Task: estimate the DFT-r2SCAN result for NbCr₂AlC₂ in P6₃/mmc, No. 194.
Answer: volume per atom 11.8 Å³ per atom

Task: estimate the r2SCAN+DMFT at 600 K with a fixed double counting, paramagnetic result for Mo2MnB2 in P4/mbm (double counting: fixed, bands: r2scan, kelvin: 600).
Answer: DMFT bandgap Eg in the PM phase 0.0 eV, max. long-lived local moment mz (DMFT, PM phase) 1.84 μ_B and largest equal-time local moment along one axis in DMFT 2.51 μ_B

Q: What does DFT-r2SCAN give for Ca₂MnRuO₆ in P2₁/c, No. 14?
A: The max. atomic moment is 2.83 μ_B, the net magnetization is 0.11 T, the Fermi-level spin polarization magnitude is 100 % and the min(E_non-FM) − EFM is -77 meV per magnetic atom.

Q: What does r2SCAN+U give for Cu₂HfO₅ in P2₁, No. 4?
A: The magnetic moment is 0.00 μB/atom.